Simulation summary

## B2NSb (P-6m2)
rev-vdW-DF2 results
remark: doubtful
lattice constant c: 6.398 Å

## TaNbCo4 (R-3m), -3% uniaxial strain along [1-100]
DFT (PBEsol) results
lattice constant c: 23.16 Å
density: 11.73 g/cm³
mean distance to the nearest neighbour: 2.427 Å
shortest distance from Ta to its first shell of neighbours: 2.661 Å
longest distance from Ta to its first shell of neighbours: 2.892 Å
mean transverse strain: 0.879 %

## Sc2V2GeSi (P4mm, No. 99), -2% [100] uniaxial strain
DFT (PBE) results
lattice constant c: 7.202 Å
density: 4.783 g/cm³
mean distance to the nearest neighbour: 2.631 Å
shortest distance from Ge to its first shell of neighbours: 2.608 Å
longest distance from Ge to its first shell of neighbours: 2.913 Å
mean transverse strain: 0.998 %

## Mg4GeSiO8 (P3m1, No. 156), (10-10)-plane biaxial strain: +1.5%
DFT (PBEsol) results
lattice constant c: 4.944 Å
density: 3.536 g/cm³
mean distance to the nearest neighbour: 1.815 Å
shortest distance from Mg to its first shell of neighbours: 2.033 Å
longest distance from Mg to its first shell of neighbours: 2.295 Å
strain normal to the (10-10) plane: -1.122 %

## Pb2HfTiO6 (I4/m, No. 87), -3% [100] uniaxial strain
DFT (PBE) results
lattice constant c: 8.233 Å
density: 9.315 g/cm³
mean distance to the nearest neighbour: 2.119 Å
shortest distance from Pb to its first shell of neighbours: 2.626 Å
longest distance from Pb to its first shell of neighbours: 3.127 Å
mean transverse strain: 0.899 %

## Pd3GaBiS2 (R-3m, No. 166), (10-10)-plane biaxial strain: +3%
DFT (PBE) results
lattice constant c: 14.97 Å
density: 7.864 g/cm³
mean distance to the nearest neighbour: 2.531 Å
shortest distance from Bi to its first shell of neighbours: 2.949 Å
longest distance from Bi to its first shell of neighbours: 3.006 Å
strain normal to the (10-10) plane: -3.018 %

## Cu3Sn (P63/mmc, No. 194), +1.5% [1-100] uniaxial strain
DFT (r2SCAN) results
remark: doubtful: the k-mesh, or the interpolation on it, may be too coarse
lattice constant c: 4.231 Å

## BaCa2PbO (P4/mmm, No. 123), (100)-plane biaxial strain: +1%
DFT (PBE) results
lattice constant c: 5.464 Å
density: 5.290 g/cm³
mean distance to the nearest neighbour: 2.763 Å
shortest distance from Ca to its first shell of neighbours: 2.493 Å
longest distance from Ca to its first shell of neighbours: 2.539 Å
strain normal to the (100) plane: -0.835 %

## EuSrVO4 (I4mm, No. 107), -1% [100] uniaxial strain
DFT (PBEsol) results
lattice constant c: 12.43 Å
density: 6.681 g/cm³
mean distance to the nearest neighbour: 2.066 Å
shortest distance from V to its first shell of neighbours: 1.872 Å
longest distance from V to its first shell of neighbours: 2.041 Å
mean transverse strain: 0.252 %

## Zn2SSe (P-4m2, No. 115), -0.5% [100] uniaxial strain
DFT (PBEsol) results
lattice constant c: 5.515 Å
density: 4.842 g/cm³
mean distance to the nearest neighbour: 2.358 Å
shortest distance from Zn to its first shell of neighbours: 2.335 Å
longest distance from Zn to its first shell of neighbours: 2.424 Å

## h-BN, +1.6% [11-20] uniaxial strain
rev-vdW-DF2 results
lattice constant c: 6.553 Å
density: 2.277 g/cm³
mean distance to the nearest neighbour: 1.449 Å
shortest distance from B to its first shell of neighbours: 1.449 Å
longest distance from B to its first shell of neighbours: 1.463 Å
mean transverse strain: -0.138 %
experimental value: unstrained BN (hexagonal (layered), P63/mmc): a = 2.504, c = 6.661 Å; unstrained BN (hexagonal, P63/mmc): density 2.255 g/cm³ (293 K)

## YLuAl2O6 (P-3m1, No. 164), (10-10)-plane biaxial strain: -2%
DFT (r2SCAN) results
lattice constant c: 11.21 Å
density: 6.070 g/cm³
mean distance to the nearest neighbour: 1.904 Å
shortest distance from Lu to its first shell of neighbours: 2.204 Å
longest distance from Lu to its first shell of neighbours: 2.227 Å
strain normal to the (10-10) plane: 2.129 %

## AlB2 (P6/mmm, No. 191), (10-10)-plane biaxial strain: +1.5%
DFT (PBEsol) results
lattice constant c: 3.305 Å
density: 3.095 g/cm³
mean distance to the nearest neighbour: 1.950 Å
shortest distance from B to its first shell of neighbours: 1.731 Å
longest distance from B to its first shell of neighbours: 1.749 Å
strain normal to the (10-10) plane: -0.351 %
experimental value: unstrained AlB2 (P6/mmm): density 3.19 g/cm³ (298 K); unstrained AlB2 (hexagonal, P6/mmm): c = 3.252 Å

## CaZn2P2 (P-3m1), +1.5% biaxial strain in the (10-10) plane
DFT (PBEsol) results
lattice constant c: 6.836 Å
density: 4.079 g/cm³
mean distance to the nearest neighbour: 2.507 Å
shortest distance from P to its first shell of neighbours: 2.406 Å
longest distance from P to its first shell of neighbours: 2.521 Å
strain normal to the (10-10) plane: -0.735 %
experimental value: unstrained CaZn2P2 (CaAl2Si2 type, P-3m1): a = 4.038, c = 6.836 Å (X-ray diffraction)

## Zr4ZnGeC2 (P-6m2), +1.2% uniaxial strain along [11-20]
DFT (PBE) results
lattice constant c: 14.06 Å
density: 6.425 g/cm³
mean distance to the nearest neighbour: 2.462 Å
shortest distance from C to its first shell of neighbours: 2.293 Å
longest distance from C to its first shell of neighbours: 2.318 Å
mean transverse strain: -0.332 %

## BiRuO3 (R3c, No. 161), (11-20)-plane biaxial strain: +1%
DFT (PBEsol) results
lattice constant c: 12.53 Å
density: 10.01 g/cm³
mean distance to the nearest neighbour: 2.097 Å
shortest distance from Bi to its first shell of neighbours: 2.345 Å
longest distance from Bi to its first shell of neighbours: 2.455 Å
strain normal to the (11-20) plane: -1.118 %